Computed values

amorphous InGaZnO4, O atom (bonded to 1 In, 1 Ga and 1 Zn; 2.50 Å from the defect) at an O vacancy holding two H (charge 0; as two H on metals; the missing O was bonded to 2 In, 1 Ga and 1 Zn; nearest metals In at 2.1 Å, Zn at 2.2 Å, Ga at 2.3 Å, In at 2.6 Å and Zn at 3.0 Å) by LAK on r2SCAN geometries (remark: such values missed their lab check; a learned potential made the glass) => ¹⁷O quadrupole coupling C_Q (eQV_zz/h) 3.66 MHz
amorphous Ga-Zn mixed oxide with a molar Ga-to-Zn ratio of 1:1, O atom (bonded to 2 Ga and 1 Zn; 3.26 Å from the defect) at interstitial H (charge -1; as H on metal; nearest metals Ga at 1.6 Å, Ga at 2.2 Å, Ga at 3.0 Å, Zn at 3.1 Å and Zn at 3.3 Å) by LAK on r2SCAN geometries (remark: such values missed their lab check; a learned potential made the glass; usually not the lowest form at this charge) => ¹⁷O quadrupole coupling C_Q (eQV_zz/h) 5.36 MHz